Computed values

| compound | symmetry | functional | conduction-band effective mass [m_e] |
|---|---|---|---|
| SrNaP | P-62m | r2SCAN meta-GGA | 0.35 |
| K2GeO3 (potassium metagermanate) | Cmc21 | r2SCAN meta-GGA | 0.48 |
| GaGeTe | P-3m1 | r²SCAN+rVV10 | 0.10 |
| PbGaI5 | I-4 | r²SCAN+rVV10 | 1.57 |
| Be2ZnI4Br2 | Ibam | r²SCAN+rVV10 | 1.40 |
| TaNa5O5 | C2/c | r2SCAN meta-GGA | 0.55 |
| MgGe2As2S2 | P-3m1 | r²SCAN+rVV10, without spin-orbit coupling | 0.32 |
| Pb2Li4Si3O12 | R-3c | r2SCAN meta-GGA | 0.55 |
| rosiaite-type calcium metaantimonate | - | r²SCAN+rVV10 | 0.42 |
| CaWO4 (calcium wolframate) | I41/a | r2SCAN meta-GGA | 3.73 |
| tetragonal chalcocite (dicopper sulfide) | - | r2SCAN meta-GGA | 0.29 |
| shcherbinaite (divanadium pentoxide) | - | r2SCAN meta-GGA | 3.22 |
| Zn3(BO3)2 (trizinc diborate) | Pnnm | r2SCAN meta-GGA | 0.40 |
| KTlBi2S4 | P2/m | r²SCAN+rVV10 | 0.24 |
| Ga2ZnSiN4 | Pmn21 | r2SCAN meta-GGA | 0.27 |
| ordered MnSe0.5S0.5 | R-3m | r2SCAN meta-GGA | 1.46 |